compound, symmetry, system, method, remark, result
S1 Se1 Sn1, -, 2D form, HSE06 hybrid DFT, doubtful: it includes the strain energy of another functional's geometry, energy of mixing from SnS2 and SnSe2 as such sheets 6.358 meV/atom
Sc4 Se1 Te5, -, 2D form, GGA-PBE, -, lattice constant a 3.874 Å; lattice constant b 14.84 Å; mean distance to the nearest neighbour 2.812 Å; height between the outermost atoms 7.441 Å; mean distance from Te to its 3 nearest neighbours 2.914 Å
Al1 Ga1 O3 (101̄1) surface, "R3̄, No. 148", 4.1 Å thin film, GGA-PBE, -, surface energy 1.1 J/m²
As4 In5 Sb1, "R3m, No. 160", "Mg-on-In substitution (site 1 of 5), Mg doping level: 6.67%", GGA-PBEsol, -, lattice constant a 4.363 Å; lattice constant c 53.33 Å; mean distance from the doped site to its 4 nearest neighbours 2.611 Å; change in volume per atom -0.583 %
C54-titanium disilicide (001) surface, -, 6.4 Å thin film, GGA-PBE, -, density of states within about 0.2 eV of the Fermi level 0.921 states/eV per atom
In1 K1 Te2 (101) surface, "I4/mcm, No. 140", 8.5 Å thin film, RPBE+D3, -, ionization potential 4.7 eV
Ni1 S2 Ti1 (010) surface, "Imm2, No. 44", 5.6 Å thin film, r2SCAN meta-GGA, doubtful: it includes the strain energy of another functional's geometry, surface energy 1.8 J/m²
C1 Pb1 Si1 Sn1, "Pmm2, No. 25", "2D form, 1-layer-thick film", rev-vdW-DF2, -, energy of formation 0.4 eV per atom